formula & system & functional & remark & result \\
\hline
underdense amorphous InGaZnO4 of density 4.75 g/cm³ & 12 O atoms (those within 4 Å of the defect) at an O vacancy (charge 0; the missing O was bonded to 1 In, 1 Ga and 1 Zn; nearest metals In at 1.7 Å, Ga at 1.7 Å, Zn at 2.4 Å, Ga at 3.0 Å and Zn at 3.7 Å) & r²SCAN & not checked against measurements; a learned potential made the glass & mean initial-state ΔE_B(O 1s) relative to the same atoms with no defect -0.02 eV \\
non-crystalline In–Ga–Zn oxide with [In]:[Ga]:[Zn] = 4:1:1 & 13 O atoms (those within 4 Å of the defect) at interstitial H (charge -1; as H on metal; nearest metals In at 1.9 Å, In at 2.1 Å, In at 2.9 Å, In at 3.0 Å and Zn at 3.4 Å) & r²SCAN & not checked against measurements; a learned potential made the glass; usually not the lowest form at this charge; without the cell's charged background, about 0.2 eV higher per unit of positive charge & mean initial-state ΔE_B(O 1s) relative to the same atoms with no defect -0.15 eV \\
amorphous In-Ga-Zn oxide (In:Ga:Zn = 3:1:1) & 14 O atoms (those within 4 Å of the defect) at an O vacancy holding two H (charge 0; as two H on metals; the missing O was bonded to 3 In and 1 Ga; nearest metals Ga at 1.8 Å, In at 2.3 Å, In at 2.7 Å, In at 2.7 Å and In at 3.4 Å) & r²SCAN & not checked against measurements; a learned potential made the glass & mean initial-state ΔE_B(O 1s) relative to the same atoms with no defect -0.21 eV \\
amorphous HfO2 on monolayer MoS2 & model's 25 O atoms bonded to four Hf in the amorphous HfO2 in a stack & PBEsol on HSE06+D3(BJ) geometries & atoms' shifts narrowly missed their lab check; one small model of the interface & mean O 1s chemical shift (initial state) from the average binding energy in the bulk-like region of the amorphous HfO2 0.13 eV; minimum initial-state O 1s core-level shift relative to the mean line inside the amorphous HfO2 -0.24 eV; maximum initial-state O 1s core-level shift relative to the mean line inside the amorphous HfO2 0.57 eV \\
amorphous oxide of In and Zn in the atomic ratio 2:1 & 13 O atoms (those within 4 Å of the defect) at an O vacancy (charge 0; the missing O was bonded to 3 In; nearest metals In at 1.4 Å, In at 2.1 Å, In at 2.4 Å, In at 3.3 Å and In at 3.3 Å) & r²SCAN & not checked against measurements; a learned potential made the glass & mean initial-state ΔE_B(O 1s) relative to the same atoms with no defect 0.03 eV \\
amorphous SiO2 between TaN(001) electrodes with 4.0 more O per nm² & model's 20 O atoms bonded to one Si and one Ta in the amorphous SiO2 in a stack & PBEsol on r²SCAN geometries & atoms' shifts narrowly missed their lab check; one small model of the interface; the shift's zero is unsure by a few tenths of an eV & avg. initial-state O 1s BE shift vs. the mean BE in a-SiO2, 3–5.5 Å from the metal -0.04 eV; minimum initial-state contribution to the O 1s binding-energy shift, measured from the mean line 3 to 5.5 Å into the amorphous SiO2 from the metal -0.35 eV; maximum O 1s initial-state CLS with respect to the average line position 3–5.5 Å from the metal in a-SiO2 0.42 eV \\